- MgPb2SnTeS3 in Pm, monoclinic: PBEsol formation energy -0.63 eV per atom
- potassium silver thorium sulfide K2Ag2ThS4 in C2/m, monoclinic, uniaxially strained by +1.6% along [100], zero transverse strain: r²SCAN (remark: without LO-TO splitting) highest zone-center phonon frequency 280 cm⁻¹